DFT results

Compound, Symmetry, Case, Theory, Remark, Result
interstitial hydrogen near the SiO2/Si(110) heterointerface, -, "interface 1, 2.2 Å deep in Si, 2 bonded Si neighbours when charged +1, 1 when charged -1", HSE06, one site in one model; shallow levels aren't counted, stable charge state at the Si VBM 1 e; most stable charge state for a Fermi level at the Si conduction-band edge -1 e
a-In–Ga–Zn–O with cation ratio In:Ga:Zn = 1:3:2, -, "O atom (neighbours Ga at 1.85 Å (which has 4 O), Ga at 1.88 Å (4 O), In at 2.12 Å (5 O); 3.12 Å from the defect) at an O vacancy (charge +2; the missing O was bonded to 1 In and 2 Ga; nearest metals Ga at 2.2 Å, In at 2.6 Å, Ga at 3.0 Å, Zn at 3.4 Å and In at 3.5 Å)", r2SCAN, "not checked against measurements; a learned potential made the glass; includes a lasting rearrangement of the glass; without the cell's charged background, about 0.2 eV higher per unit of positive charge; with the core hole its sign may differ", O 1s XPS binding energy shift (initial-state approximation) referenced to the mean of all O sites in the defect-free film 0.29 eV; change in the atom's initial-state O 1s binding energy on introducing the defect 0.55 eV
α-alumina, -, "O-site N (N_O), defects of charge -1 at 1×10²⁰ cm⁻³, no scattering by free electrons or holes, mean over crystal directions", PBEsol (partly with r2SCAN force constants) + T-matrix and Boltzmann transport, the same calculation in r2SCAN missed its lab check on dopants that give free carriers; the defect's scattering is probably a little low, loss of lattice thermal conductivity (LTC) at room temperature 3.5 %; excess thermal resistivity at room temperature 0.98 m K/kW
zinc-blende SiGe, F-43m, "interstitial B, an ordered alloy, net spin 0 μB at charge +1 and 1 μB at charge 0, in a metastable form at charge 0", HISS, one charge is never the lowest (negative U); such values missed their lab check, "vertical optical ionization energy, electron to the conduction band, initial charge state 0 1.05 eV; photon energy of vertical emission on hole capture at charge 0, if radiative 0.30 eV"
4H-SiC, P63mc, "Mg on Si's site next to interstitial H, 4H polytype, charge 0, C1 but nearly Cs symmetry, local vibrational mode: the 2nd highest of 3, a bend or wag of H across its bond to C", RPBE at r2SCAN's lattice, -, "harmonic vibrational frequency (96-site supercell, single k-point) 1311 cm^-1"
"Ir(111)/W(110)/Ir(111) heterostructure (fcc/bcc/fcc, 4 atomic planes of W)", -, "stack listed bottom to top, 15:14:15 surface unit cells, maximum strain 1.8%, twist between close-packed rows of successive crystals 11° then 11°, leads aligned", r2SCAN, an idealized interface, Ir–W interlayer distance (Ir underneath) 2.29 Å; min. interfacial d(Ir-W) (bottom Ir to W layer) 2.48 Å
gas-phase EI fragmentation pathway TiOF2 + e⁻ → TiF2 + O⁺ + 2e⁻, -, -, B2GP-PLYP-D3(BJ)//ωB97X-D3(BJ), not checked against measurements, reaction threshold energy from thermochemistry at 0 K 20.59 eV
*CH3CH2CH3 → *CH3CH2CH2 + *H over Co(0001), -, -, rev-vdW-DF2, this method missed its lab check, "transition-state energy relative to the adsorbed reactant 0.85 eV; E_a,app (from the gas-phase reactant) 0.51 eV"
electron-induced dipolar dissociation of gaseous TaO(OH) into O⁻ and Ta(OH)⁺, -, -, ωB97M-V//ωB97X-D3(BJ), not checked against measurements; spin-contaminated; a ground state's spin is unsure, reaction threshold energy from thermochemistry at 0 K 13.47 eV
the reaction CH3OH* → CH2OH* + H* on Mo(321), -, -, optB88-vdW//rev-vdW-DF2, not checked against measurements, ΔE of reaction with adsorbates at infinite separation -0.57 eV
an adlayer of atomic P on Ru/Si-terminated CsCl-type RuSi(110), -, 0.97 nm² cell, optB88-vdW//rev-vdW-DF2, not checked against measurements, mean energy of formation per adsorbate from PH3(g) and H2(g) at 1.0 per nm² -0.76 eV; mean energy of formation per adsorbate from PH3(g) and H2(g) at 4.1 per nm² -0.76 eV; mean energy of formation per adsorbate from PH3(g) and H2(g) at 6.2 per nm² -0.73 eV; mean energy of formation per adsorbate from PH3(g) and H2(g) at 8.2 per nm² -0.67 eV; mean energy of formation per adsorbate from PH3(g) and H2(g) at 10.3 per nm² -0.62 eV; mean energy of formation per adsorbate from PH3(g) and H2(g) at 14.4 per nm² -0.44 eV
monoclinic zirconia, -, "C–H defect pair (C_O–H_i), charge state -1, at the O site coordinated by 4 Zr at 2.15–2.27 Å", r2SCAN, such values missed their lab check, "O 1s BE(defective) − BE(pristine), initial state only, 2-atom mean for the lower-valued of 2 kinds of site at 2.5 Å from the defect centre -0.23 eV; O 1s BE shift vs. defect-free bulk in the initial-state approximation (single atom 2.5 Å from the defect centre, higher-valued of 2 environments at this distance) -0.19 eV; initial-state O 1s core-level binding energy shift relative to the pristine crystal for an atom 2.7 Å from the defect center -0.27 eV; initial-state O 1s core-level binding energy shift relative to the pristine crystal for an atom 2.8 Å from the defect center -0.20 eV; O 1s BE(defective) − BE(pristine), initial state only, 2-atom mean for the lower-valued of 2 kinds of site at 3.1 Å from the defect centre -0.24 eV; O 1s BE shift vs. defect-free bulk in the initial-state approximation (single atom 3.1 Å from the defect centre, higher-valued of 2 environments at this distance) -0.16 eV"
the gas-phase reaction Ga(NEt2) → GaH + EtN=CHMe, -, -, r2SCAN-D4//PBE0-D3(BJ), not checked against measurements, "reaction enthalpy change, ΔH_rxn (298 K) 164.8 kJ/mol"
"methylated amorphous SiO2 (a model of SiOCH), with 2.8 Si-CH3 and 1.4 OH per nm², carrying the product of O-H* + Ru(PhEt)(Et-chd) → O-Ru(PhEt)(Et-chd·H)*", -, "reaction Ru(PhEt)(Et-chd·H)* + H2 → Ru(Et-chd·H)(H2)* + PhEt (with further changes of bonds), 1.45 nm² supercell, gas pressure 10 Pa", transition-state theory on optB88-vdW//r2SCAN+rVV10, not checked against measurements; a lower path may exist; a structure isn't fully relaxed; an unconfirmed saddle; one patch of a glass that a learned potential made; the saddle may be that of another motion; the slab may have a lower form; with estimated vibrations, "Arrhenius activation energy referenced to the adsorbed state at 250 °C 1.11 eV; common logarithm of the forward reaction rate coefficient (per second, from the adsorbed state) at 250 °C -1.0; log10 of the reactive sticking probability at 250 °C -12.8"
perovskite LaYbO3, -, "stress-free, space group Pnma, pseudocubic axes a ≤ b ≤ c, single domain at 0 K and fixed strain", r2SCAN+rVV10 with PBEsol's Born charges and ε∞, -, lowest principal static dielectric constant 26.2; intermediate principal static dielectric constant 29.5; largest principal component of the total (electronic + ionic) static dielectric tensor 34.7
gaseous V(NEtMe)3⁻, -, "quartet, anion of: tris(ethylmethylamido)vanadium", ωB97X-D3(BJ), -, charge on the V atom from Hirshfeld population analysis (HPA) 0.24 e; Hirshfeld charge on each ethylmethylamido ligand -0.41 e; Hirshfeld spin population ρ_spin(V) 2.70; Hirshfeld spin population on each ethylmethylamido ligand 0.1
carbon-bridged OSG (SiCOH) with bridging CH2:O = 1:3 (model Si32C16O48H32), -, "reaction Si-O + HCl → Si-Cl + H-O of one molecule with one Si-O bond, for one 1.63 Å Si–O bond selected for low transition-state energy, attacked Si coordinated by 2 O and 2 C, leaving O by 2 Si, Si–O–Si angle 134°", r2SCAN+rVV10, not checked against measurements; the glass is a bond-switching model, initial-state energy (molecule next to the bond) referenced to the free gas and the bare glass -0.46 eV
gaseous LaO(OH), -, name: hydroxooxolanthanum, r2SCAN-D4//ωB97X-D3(BJ), not checked against measurements, IP_vert 8.28 eV; adiabatic IP 8.06 eV; EA (vertical) 0.64 eV; adiabatic electron affinity E_ea 0.64 eV; vertical detachment energy (VDE) of the anion 0.75 eV
oxidation of the Si-Si linkage in SiH2(OH)-SiH2OH (a molecular model of silicon) in aqueous media with H2O2 as the oxidant, -, "reactants plus 3 explicit H2O, etchant conc. 1 M, multistep oxidative route", ωB97M-V/SMD//B3LYP-D4, "this method missed its lab check; in ωB97M-V/SMD it lies below a neighboring minimum, so is no barrier from that side", "relative Gibbs free energy of TS1 (Si-O bond forming and 3 H transfers, 25 °C, separated reactants set to zero) 81.7 kJ/mol; ΔG(TS2, 2 H transfers) vs. separated reactants at 25 °C 82.4 kJ/mol"
Ge(001)-2x1:H, -, "reaction SiH4(g) + H* → SiH3* + H2(g) (exchange with a surface group; the molecule's Si atom gives one of its own H atoms to the leaving group, and takes the surface's) at a surface Ge atom, 2.56 nm² supercell", transition-state theory on HSE06-D3(BJ)//r2SCAN+rVV10, not checked against measurements, "log₁₀ of the rate of crossing the barrier from the gas, per free site, in s⁻¹, at p = 1 Torr and T = 300 °C -13.5; log₁₀ of the rate of crossing the barrier from the gas, per free site, in s⁻¹, at p = 1 Torr and T = 400 °C -10.6; log₁₀ of the rate of crossing the barrier from the gas, per free site, in s⁻¹, at p = 1 Torr and T = 500 °C -8.5; lg(k/s⁻¹), adsorbed state → TS, at 300 °C -7.0; lg(k/s⁻¹), adsorbed state → TS, at 400 °C -3.8; lg(k/s⁻¹), adsorbed state → TS, at 500 °C -1.5"
gaseous BH2(CO), -, name: carbonyldihydridoboron, ωB97M-V//ωB97X-D3(BJ), not checked against measurements, IP_vert 8.91 eV; adiabatic IP 8.59 eV; EA (vertical) 0.97 eV; adiabatic electron affinity E_ea 1.12 eV; vertical detachment energy (VDE) of the anion 1.24 eV
amorphous In-Ga oxide (In:Ga = 2:1), -, "O atom (neighbours Ga at 1.90 Å (which has 5 O), Ga at 1.99 Å (4 O), In at 2.13 Å (6 O), In at 2.43 Å (6 O); 2.79 Å from the defect) at an O vacancy (charge +2; the missing O was bonded to 1 In and 2 Ga; nearest metals Ga at 2.3 Å, Ga at 2.4 Å, In at 2.4 Å, Ga at 3.1 Å and Ga at 3.1 Å)", r2SCAN, "not checked against measurements; a learned potential made the glass; the structure isn't a minimum in HSE06; includes a lasting rearrangement of the glass; without the cell's charged background, about 0.2 eV higher per unit of positive charge; with the core hole its sign may differ", O 1s XPS binding energy shift (initial-state approximation) referenced to the mean of all O sites in the defect-free film 0.66 eV; change in the atom's initial-state O 1s binding energy on introducing the defect 0.98 eV
ruthenium aluminide, Pm-3m, Ni substituting for Ru at the unstable stacking fault for [001] slip on the (110) plane, r2SCAN, "not checked against measurements; the reference site may not be converged; this method probably overstates the magnetism; the straight path's top, though a path that relaxes sideways is lower", "E_seg at the site nearest the fault plane, negative for binding 0.433 eV; segregation energy at the lowest-energy site near the fault (negative = bound) -0.030 eV"
ZrCl3, P63/mcm, -, optB88-vdW//rev-vdW-DF2, not checked against measurements; has imaginary modes; open d shells are described poorly without a U, "formation free energy at 200 °C including harmonic vibrational contributions, with solid Zr and Cl2 gas at 1 bar as reference states -1.715 eV per atom; formation free energy at 300 °C including harmonic vibrational contributions, with solid Zr and Cl2 gas at 1 bar as reference states -1.658 eV per atom; formation free energy at 400 °C including harmonic vibrational contributions, with solid Zr and Cl2 gas at 1 bar as reference states -1.602 eV per atom"
amorphous InGaZnO4 cooled from the melt at 3 K/ps, -, "O atom (bonded to 2 Ga and 1 Zn; 3.00 Å from the defect) at an O vacancy (charge +2; the missing O was bonded to 1 In and 2 Ga; nearest metals Ga at 2.4 Å, Zn at 2.7 Å, Ga at 2.7 Å, In at 2.8 Å and Zn at 2.8 Å)", HSE06 on r2SCAN geometries, such values missed their lab check; a learned potential made the glass, C_Q(¹⁷O) 5.48 MHz
LuPt2Si, Pnma, "crystal structure from r²SCAN, lattice constants ordered c < b < a", PBEsol, -, Sharvin conductance per unit area through the (111) plane 0.341 ×10¹⁵ S/m²
silicon, -, "Li substitutional (Li_Si), -1 charge state with 2 unpaired e⁻", r2SCAN, "rough, as its electronic state depends on the k-points; rough, as an atom is too loosely held to be harmonic", k_stretch(Li–Si) for the nearest Si 4.6 eV/Å²; radial force constant k_r between Li and each of the 2nd to 4th closest neighbouring Si atoms 2.6 eV/Å²
the gas-phase dissociative electron attachment e⁻ + InEt → In⁻ + C2H5, -, -, B2GP-PLYP-D3(BJ)//ωB97X-D3(BJ), not checked against measurements; an atom's spin-orbit lowering may be too small, reaction threshold energy from thermochemistry at 0 K 1.70 eV
a-In–Ga–Zn–O with cation ratio In:Ga:Zn = 4:2:3, -, "O atom (bonded to 3 In and 1 Zn; 3.55 Å from the defect) at an O vacancy holding two H (charge +2; as one H on metal and a hydroxyl; the missing O was bonded to 2 In and 2 Ga; nearest metals Ga at 1.8 Å, Ga at 2.2 Å, In at 2.4 Å, In at 2.5 Å and Zn at 3.5 Å)", HSE06 on r2SCAN geometries, such values missed their lab check; a learned potential made the glass, C_Q(¹⁷O) -1.41 MHz
magnesium oxide, -, Mn in an interstitial position (Mn_i), r2SCAN, the guest may have taken a host atom's site, Bader charge of the Mn atom in charge state +4 1.88 e
dissociative electron attachment to gas-phase C2F5CN yielding F⁻ and CF3CFCN, -, parent molecule: pentafluoropropionitrile, B2GP-PLYP-D3(BJ)//ωB97X-D3(BJ), not checked against measurements, reaction threshold energy from thermochemistry at 0 K 1.13 eV
gas-phase dissociative ionization e⁻ + SrMe2 → SrMe + CH3⁺ + 2 e⁻, -, -, PBE0-D3(BJ)//ωB97X-D3(BJ), not checked against measurements, reaction threshold energy from thermochemistry at 0 K 11.87 eV